DFT results

According to HSE06 on r²SCAN geometries, an O atom (bonded to 4 In; 3.42 Å from the defect) at interstitial H (charge -1; as H on metal; nearest metals In at 1.8 Å, In at 3.1 Å, In at 3.4 Å, In at 3.5 Å and In at 3.5 Å) in amorphous mixed oxide of indium, gallium and zinc in the atomic proportions 4:1:1 (remark: such values missed their lab check; a learned potential made the glass; usually not the lowest form at this charge) has an oxygen-17 quadrupolar coupling C_Q of 3.81 MHz. At the HSE06 on r²SCAN geometries level, an O atom (bonded to 2 In and 1 Ga at 1.91 to 2.11 Å) in amorphous In-Ga oxide (In:Ga = 1:1) (defect-free, quenched sample 5) (remark: such values missed their lab check; a learned potential made the glass; the sign means little, as η is near 1) shows an oxygen-17 quadrupolar coupling C_Q of 4.30 MHz. According to LAK on r²SCAN geometries, an O atom (bonded to 4 Zn; 3.08 Å from the defect) at an O vacancy holding one H (charge +1; as H on metal; the missing O was bonded to 5 Zn; nearest metals Zn at 2.1 Å, Zn at 2.1 Å, Zn at 2.4 Å, Zn at 2.4 Å and Zn at 2.8 Å) in amorphous oxide of Ga and Zn in the atomic ratio 1:5 (remark: such values missed their lab check; a learned potential made the glass) has an oxygen-17 quadrupolar coupling C_Q of -3.06 MHz. According to HSE06 on r²SCAN geometries, an O atom (bonded to 1 In, 1 Ga and 2 Zn; 2.62 Å from the defect) at an O vacancy holding two H (charge 0; as two H on metals; the missing O was bonded to 2 In, 1 Ga and 1 Zn; nearest metals In at 2.0 Å, Ga at 2.3 Å, Zn at 2.6 Å, In at 2.6 Å and Zn at 3.5 Å) in amorphous InGaZnO4 of low density (4.75 g/cm³) (remark: such values missed their lab check; a learned potential made the glass; includes a lasting rearrangement of the glass) has an oxygen-17 quadrupolar coupling C_Q of -2.65 MHz. According to DFT (r2SCAN), an O atom (bonded to 4 In; 1.97 Å from the defect) at interstitial H (charge -1; as a hydroxyl; nearest metals In at 2.6 Å, In at 2.7 Å, In at 2.7 Å, In at 2.7 Å and In at 2.9 Å) in amorphous In2O3 (remark: such values missed their lab check; a learned potential made the glass; it may ionize in a larger cell; metals trap two of the electrons, and in HSE06 such forms are almost never as stable as charge +1; the sign means little, as η is near 1) has an oxygen-17 quadrupolar coupling C_Q of -2.78 MHz and an electric-field-gradient (EFG) asymmetry η of 0.96. At the LAK on r²SCAN geometries level, an O atom (bonded to 1 In and 3 Zn; 2.64 Å from the defect) at interstitial H (charge -1; as H on metal; nearest metals Ga at 1.6 Å, Zn at 1.9 Å, Zn at 3.1 Å, In at 3.2 Å and In at 3.3 Å) in amorphous mixed oxide of indium, gallium and zinc in the atomic proportions 2:1:3 (remark: such values missed their lab check; a learned potential made the glass; usually not the lowest form at this charge; includes a lasting rearrangement of the glass) shows an oxygen-17 quadrupolar coupling C_Q of -1.76 MHz. According to DFT (r2SCAN), an O atom (neighbours Ga at 1.84 Å (which has 4 O), Ga at 2.01 Å (4 O), Zn at 2.05 Å (5 O), Ga at 2.23 Å (5 O); 2.58 Å from the defect) at an O vacancy (charge +2; the missing O was bonded to 3 Ga; nearest metals Ga at 2.1 Å, Ga at 2.6 Å, Ga at 2.7 Å, Ga at 2.9 Å and Ga at 3.8 Å) in amorphous oxide of Ga and Zn in the atomic ratio 5:1 (remark: such values missed their lab check; a learned potential made the glass; includes a lasting rearrangement of the glass) has an oxygen-17 quadrupolar coupling C_Q of 2.42 MHz and an electric-field-gradient (EFG) asymmetry η of 0.77. According to DFT (r2SCAN), an O atom (bonded to 2 Ga and 1 Zn; 3.32 Å from the defect) at interstitial H (charge -1; as H on metal; nearest metals Ga at 1.6 Å, Ga at 2.7 Å, Ga at 2.9 Å, Zn at 3.2 Å and Zn at 3.4 Å) in amorphous mixed oxide of indium, gallium and zinc in the atomic proportions 1:2:1 (remark: such values missed their lab check; a learned potential made the glass; usually not the lowest form at this charge) has an oxygen-17 quadrupolar coupling C_Q of 5.30 MHz and an electric-field-gradient (EFG) asymmetry η of 0.20.